DFT results

- Ni5Si3 (C2/c), (311) surface, no spin: r²SCAN E_vac − EF 4.97 eV
- CoGa (R-3, No. 148), (01-12) slab: r²SCAN E_vac − EF 4.51 eV
- Zr6Ti2Re (C2/m, No. 12), (001) slab: r²SCAN E_vac − EF 3.21 eV
- La2NiIr3 (R-3m), (01-12) surface, no spin: r²SCAN E_vac − EF 3.27 eV
- TaIrAl (Cmcm), (112) surface: r²SCAN E_vac − EF 4.64 eV
- Ba3Au4Ga4 (Immm, No. 71), (107) slab: r²SCAN E_vac − EF 3.14 eV
- Y2ScAlN (P4/mmm, No. 123), (211) slab: r²SCAN E_vac − EF 2.94 eV
- TiFeRuSi (P4/nmm, No. 129), (100) slab, no spin: r²SCAN E_vac − EF 4.41 eV